Formula	Symmetry	System	Method	Remark	Result	experiment
SrRh6SiAs3	P-6m2, no. 187	-	rev-vdW-DF2	-	DOS near EF (about ±0.4 eV) 0.460 states/eV per atom	-
Cs2Tl3I2Br3	C2/m, no. 12	-	optB88-vdW	doubtful: it includes the strain energy of another functional's geometry	formation enthalpy -1.50 eV atom⁻¹	-
Hf2Au3	P4/nmm, no. 129	(100) face, film thickness 5.3 Å	PET-OMat-S (machine-learned potential)	-	surface energy 1.79 J m⁻²	-
Sr2YSbO6	P21/c	(010) surface, 8.8 Å film	r2SCAN meta-GGA	-	EA 3.12 eV	-
LiLa3Ti4O12	Cm	neutral O vacancy (site 8 of 8), 40-atom cell	DFT (PBEsol)	-	DOS near EF (about ±0.4 eV) 0.378 states/eV per atom	-
double perovskite Ba2LuTaO6	-	point defect Y_Ba, 1/8 substitution	optB88-vdW	doubtful: it includes the strain energy of another functional's geometry	energy of substitution 1.98 eV	-
Ni	Fm-3m	(110) surface, 3.7 Å film	DFT (PBEsol)	-	work function 4.58 eV	work function 5.04 eV (fcc, single crystal, (110) face, photoemission)
Pd9Au2Ag	P4/mmm, no. 123	-	DFT (PBEsol)	-	compression modulus 191 GPa	-
AuAsTe	C2/m, no. 12	(100) face, film thickness 17.7 Å	MS0	doubtful: it includes the strain energy of another functional's geometry	surface energy 0.25 J m⁻²	-
CdPo	F-43m, no. 216	(110) face, film thickness 7.1 Å	HSE06 hybrid DFT	doubtful: it includes the strain energy of another functional's geometry	surface energy 0.19 J m⁻²	-
PdNb2Te6	C2/m, no. 12	two-dimensional crystal, 1L	optB88-vdW	-	formation enthalpy -0.25 eV atom⁻¹	-
CaPd2Zn2	I4/mmm, no. 139	neutral point defect V_Pd (4-fold site), 30-atom host supercell	r2SCAN meta-GGA	-	DOS near EF (about ±0.4 eV) 0.338 states/eV per atom	-
Hf3Au2Al	Fd-3m	-	HSE06 hybrid DFT	doubtful: it includes the strain energy of another functional's geometry	formation enthalpy -0.42 eV atom⁻¹	-
Mg2Cd4Se5Te	P3m1, no. 156	-	PBE0	-	calculated max. energy gap near EF 1.813 eV; calculated E_gap (HOMO-LUMO) 1.813 eV	-
BaSn2Te3	Pmc21, no. 26	neutral point defect Sn_Te (next to 2 Ba and 4 Sn), 24-atom supercell, elemental reference states	MACE-MPA-0 (machine-learned potential)	-	ΔEf 1.39 eV	-
Li2In2SiS6	Cc, no. 9	neutral point defect Li_Si, 44-atom host supercell	HSE06 hybrid DFT	-	calculated max. energy gap near EF 1.573 eV; calculated E_gap (HOMO-LUMO) 1.270 eV; total spin moment ms of the cell 1 μ_B; maximum atom-resolved spin moment 0.259 μ_B	undoped Li2In2SiS6 (Cc): band gap 3.61 eV
TiNb2WAl12	Cmm2, no. 35	neutral point defect Nb_Al (next to 8 Al, 1 Nb, 1 Ti and 2 W), 48-atom host supercell	HSE12s	-	DOS near EF (about ±0.4 eV) 0.194 states/eV per atom	-
Ge6SnSe8	-	neutral point defect V_Se (next to 2 Ge and 1 Sn) in a sheet, 30-atom host supercell	HISS	-	calculated max. energy gap near EF 1.450 eV; calculated E_gap (HOMO-LUMO) 1.450 eV	-
MgPbS2	C2/m	(100) surface, 5.6 Å film	HSE06 hybrid DFT	-	surface energy 0.11 J m⁻²	-
layered hexagonal MgMoN2	-	point defect La_Mo, 1/8 substitution	PBEsol+U	doubtful	total spin moment ms of the cell 2.92 μ_B	-
Ca2Zn3Al	P63/mmc, no. 194	-	DFT (PBEsol)	-	DOS near EF (about ±0.4 eV) 0.420 states/eV per atom	-
TlZnCl3	C2/m	(001) surface, 4.9 Å film	HSE06 hybrid DFT	-	calculated bandgap energy 5.39 eV	-
La2Pt2SbP	P3m1, no. 156	-	r2SCAN meta-GGA	-	lattice constant a 4.414 Å; c-axis length 8.367 Å	-
Mg2Ir3Sb	P-3m1	(10-10) surface, 3.8 Å film	r²SCAN+SOC	-	work function 3.94 eV	-
TiTaMo2	P4mm, no. 99	-	EAM (force field)	-	lowest Γ-point phonon frequency excluding acoustic modes (imaginary reported as negative) 126.5 cm^-1	-
Li2BrI	I-42d, no. 122	(110) face, film thickness 10.7 Å	HSEsol	-	calculated bandgap energy 5.49 eV	-
CaPtAs	P-6m2	-	r2SCAN meta-GGA	-	lattice constant a 4.201 Å; c-axis length 12.66 Å; theoretical density 7.986 g/cm³; mean nearest-neighbor separation 2.685 Å; minimum atomic pair distance r_min 2.425 Å	-
Y3Ag3Ga8	C2/m	Ca substituting for Y (17-fold site), 1 in 6	DFT (PBEsol)	-	DOS near EF (about ±0.4 eV) 0.244 states/eV per atom	-
RuAl5	I4/mcm, no. 140	point defect Si_Al (2-fold site), 10% Si doping	r2SCAN meta-GGA	-	lattice constant a 6.425 Å; c-axis length 9.502 Å; average nearest-neighbor distance at the 2-coordinate dopant site 2.288 Å; per-atom volume change ΔV/V0 -1.068 %	-
NiAu3	P4/mmm, no. 123	-	DFT (PBEsol)	-	lattice constant a 2.883 Å; c-axis length 7.373 Å; theoretical density 17.60 g/cm³; mean nearest-neighbor separation 2.684 Å; minimum atomic pair distance r_min 2.618 Å	-
HfPd2P2	P-3m1, no. 164	(11-20) face, film thickness 5.8 Å	DFT (PBEsol)	-	surface energy 1.37 J m⁻²	-
MoN	P63/mmc, no. 194	neutral point defect V_Mo (site 1 of 2), 32-atom host supercell	DFT-LDA	-	DOS near EF (about ±0.4 eV) 0.380 states/eV per atom	-